When an In atom (neighbours O at 2.05, 2.12, 2.18, 2.19 and 2.22 Å; nearest metal Zn at 3.06 Å; 4.6 Å from the defect) at an O vacancy with one H 2.5 Å away (charge 0; as H on metal; the missing O was bonded to 3 In; the metals nearest to the vacant site are In at 2.1 Å, In at 2.1 Å, In at 2.2 Å, Zn at 2.9 Å and Ga at 3.5 Å) in a-InGaZnO4 (cooling rate 3 K/ps) is calculated with r²SCAN (remark: not checked against measurements; a learned potential made the glass; it may ionize in a larger cell; this method's Ga and In couplings were 30 to 70% too small in two measured radicals; the isotropic part lacks core polarization; this form is never the stable one in HSE06), the isotropic part of the ¹¹⁵In hyperfine tensor is 183 MHz, the smallest-magnitude principal value of the ¹¹⁵In hyperfine tensor is 179 MHz, the ¹¹⁵In HFCC (intermediate-magnitude principal component) is 179 MHz and the ¹¹⁵In hyperfine coupling tensor principal component (largest in magnitude) is 191 MHz.